AlBa₃GeSn₂ (space group #44)
functional: HSE06
incompressibility: 33 GPa